At the DFT (r2SCAN) level, AgBiTi2O6 (I4mm) shows a net magnetization of 0.00 μB per atom.
At the DFT (PBEsol) level, rhombohedral Li2Mg2In (R-3m) shows a net magnetization of 0.00 μB per atom.
According to r2SCAN+rVV10, monoclinic K5Ti3O6F5 (P2_1) has a ΔHf of -3.15 eV/atom.
According to r2SCAN+rVV10, cubic Cs2CaOsH6 (Fm-3m) has a net magnetization of 0.00 μB per atom.
According to r2SCAN, of the electrons alone, at long wavelengths, Sr2HfZrO6 (P21/m) has a refractive index (RI) of 2.041 and a birefringence δ of 0.009.
According to r2SCAN+rVV10, D022-TiGa3 (I4/mmm) has a net transport spin polarization along the majority-spin direction of 0.0 %, a root mean square Fermi velocity of 6.53 10⁵ m/s, a lowest Drude plasma frequency in any crystal direction of 4.52 eV, a product of bulk resistivity and electron mean free path of 14.2 10⁻¹⁶ Ω m², a best-axis ρλ product of 13.9 10⁻¹⁶ Ω m² and a product of bulk resistivity and mean free path along the least favourable axis of 15.0 10⁻¹⁶ Ω m².
According to DFT (r2SCAN), tetragonal YGeB (I4_1md) has a ρ_calc of 6.04 g/cc, a decomposition energy (negative if stable) of 249 meV atom⁻¹, a cohesive energy of the solid of 5.26 eV/atom and an electronic DOS g(EF) of 0.14 per eV per atom.
According to DFT (PBEsol), YPt2 (Fd-3m) has a ρ_calc of 14.53 g/cc and an electronic DOS g(EF) of 0.51 per eV per atom.
According to r2SCAN with independent particles and HSE06's gap, where absorption reaches 1 per μm, rhombohedral NaNbMoO6 (R3) (remark: by direct transitions alone, 0.13 eV above the indirect gap) has a photon energy at α = 1 × 10⁴ cm⁻¹ of 3.77 eV.
According to DFT (r2SCAN), tetragonal LiCaSnN (I4mm) has a net magnetization of 0.00 μB per atom.
At the r2SCAN+rVV10 level, orthorhombic RuAsP (Pmn2_1) shows a ρ_calc of 7.35 g/cc, a decomposition energy (negative if stable) of 6 meV atom⁻¹ and a cohesive energy of the solid of 5.01 eV/atom. When RuAsP (loellingite, Pnnm) is measured, the density is 7.41 g/cm³ (298 K).
At the DFT (r2SCAN) level, monoclinic plumbous iodide (P2_1/c) shows an ion-clamped dielectric constant of 6.69. In the lab, PbI2 (P-3m1) shows an electronic permittivity of 6.1 (in the basal plane, infrared reflectivity).
At the linear response in r2SCAN level, tetragonal PdAu2 (I4/mmm) shows an e-ph coupling parameter λ from the r²SCAN meta-GGA of 0.13.
At the DFT (r2SCAN) level, rhombohedral SrGa2N2 (R-3m) shows a theoretical band gap of 1.19 eV.
According to DFT (r2SCAN), orthorhombic Sc3NiC4 (Immm) has a highest Γ-point phonon frequency without LO–TO splitting of 1042 1/cm, a lowest optical phonon frequency of 199 1/cm and a r.m.s. frequency √⟨ω²⟩ of the vibrational modes of 461 1/cm.
At the r2SCAN+rVV10 level, ThAuSi (P-6m2) shows a flat-surface solar absorptance of 52 %, a localised surface plasmon Q factor (−ε1/ε2) for 633 nm light of 0.00, a reflectance R at λ = 633 nm of 43 %, a luminous transmittance in daylight (10 nm film) of 27 % and a polarization-dependent reflectance difference (633 nm) of 5 points.